- bare WC(0001), ending in W, reaction Ru(EtCp)2 → C14H17Ru* + H* (by C-H scission; Ru(EtCp)2 = bis(ethylcyclopentadienyl)ruthenium) at a full inhibitor layer of aniline (bound by aniline → C6H6N* + ½ H2; 3.4 per nm²), less one molecule per cell,, A = 0.88 nm² per cell: r2SCAN+rVV10 reacting C-H distance at the transition state 1.54 Å, reacting H-W distance at the transition state 1.80 Å, reacting C-W distance at the transition state 2.31 Å
- W (110), bare, reaction Hf(NMe2)4 → C8H23HfN4* + H* (by C-H scission; Hf(NMe2)4 = tetrakis(dimethylamido)hafnium) at a full inhibitor layer of (dimethylamino)trimethylsilane (bound by SiMe3(NMe2) → SiC5H14N* + ½ H2; 2.0 per nm²), less one molecule per cell,, A = 1.48 nm² per cell: r2SCAN+rVV10 (remark: an unconfirmed saddle) reacting C-H distance at the transition state 1.37 Å, reacting H-W distance at the transition state 1.86 Å, reacting C-W distance at the transition state 2.45 Å
- Ru (0001), bare, reaction Hf(NMe2)4 → C8H23HfN4* + H* (by C-H scission; Hf(NMe2)4 = tetrakis(dimethylamido)hafnium) at a full inhibitor layer of pivalic acid (bound by tBuCOOH → C5H9O2* + ½ H2; 3.8 per nm²), A = 1.57 nm² per cell: r2SCAN+rVV10 reacting C-H distance at the transition state 1.79 Å, reacting H-Ru distance at the transition state 1.81 Å, reacting C-Ru distance at the transition state 3.14 Å
- Mo (110), bare, reaction Ru(tmm)(CO)3 → C7H5O3Ru* + H* (by C-H scission; Ru(tmm)(CO)3 = tricarbonyl(trimethylenemethane)ruthenium) at a full inhibitor layer of butanal (bound by butanal → C4H7O* + ½ H2; 5.9 per nm²), less one molecule per cell,, A = 1.54 nm² per cell: r2SCAN+rVV10 (remark: an unconfirmed saddle; the inhibitors move aside, over an unknown barrier) reacting C-H distance at the transition state 1.61 Å, reacting H-Mo distance at the transition state 1.78 Å, reacting C-Mo distance at the transition state 2.20 Å